DFT results

compound  space group  system  functional  remark  result
ordered Ba<sub>0.75</sub>Sr<sub>0.25</sub>Au<sub>2</sub>AlSn  I4mm, #107  -  DFT-r2SCAN  -  formation enthalpy -0.66 eV atom⁻¹
Ca2SCl2  R-3m  O substituting for S, 1 in 7  SevenNet-0 (machine-learned potential)  doubtful: it includes the strain energy of another functional's geometry  substitutional energy -0.77 eV
GaZn<sub>11</sub>Mn  Cm, #8  -  DFT-PBEsol  -  DOS within ~0.4 eV of E<sub>F</sub> 0.352 states/eV per atom; spin polarization near the Fermi level -22.94 %; maximum spin magnetic moment on a single atom 1.979 Bohr magnetons
ZnLa<sub>2</sub>BaS<sub>5</sub>  I4/mcm, #140  Sr<sub>La</sub>, 1 of 8 replaced  r2SCAN+D3(BJ)  -  substitutional energy 2.22 eV